{"formula": "Ca₂Pt₈P", "sg": "No. 187", "xc": "r2SCAN", "density ρ [g/cc]": 13.99, "energy relative to competing phases [meV/atom]": 53, "cohesive energy Ec [eV atom⁻¹]": 5.54, "density of states at the Fermi level [per eV per atom]": 0.64}
{"formula": "La₂ScGaO₆ (112)", "sg": "No. 14", "xc": "r2SCAN", "γ_surf [J/m2]": 1.20}
{"formula": "Ba₇Fe₇F₃₄", "sg": "No. 12", "xc": "HSE06", "calculated minimum direct band gap [eV]": 0.70, "calculated band gap in the presence of spin-orbit coupling [eV]": 0.70}
{"formula": "LaCoSi", "sg": "P4/nmm", "xc": "rev-vdW-DF2", "density ρ [g/cc]": 6.43, "energy relative to competing phases [meV/atom]": -59, "density of states at the Fermi level [per eV per atom]": 0.46}
{"formula": "Co₁₃Ir₂", "sg": "No. 2", "case": "species: O2", "xc": "r2SCAN", "exothermicity of the O₂ uptake reaction [eV per molecule]": 4.78, "O₂ mass uptake (step 1) [%]": 24.1}
{"formula": "β-Ga2O3", "sg": "C2/m", "case": "ion: Cu, by: interstitial, directions: 1", "xc": "a learned potential (on structures that it relaxed and DFT didn't)", "MLFF-predicted migration energy Em of Cu_i along the easiest route [eV]": 0.151}
{"formula": "LaZn₄", "sg": "No. 139", "xc": "r2SCAN+rVV10", "density ρ [g/cc]": 6.97, "cohesive energy Ec [eV atom⁻¹]": 2.55, "density of states at the Fermi level [per eV per atom]": 0.63}
{"formula": "Na₂NiH₄", "sg": "No. 139", "xc": "r2SCAN", "V/N [Å^3/atom]": 11.9}